* orthorhombic Hf3 O8 Si1 (Immm, #71): r2SCAN (remark: doubtful: two programs disagree under PBEsol) volume 11.2 Å³/atom
* monoclinic Al2 In3 N1 P4 (Cm, #8): HSE06 volume 21.0 Å³/atom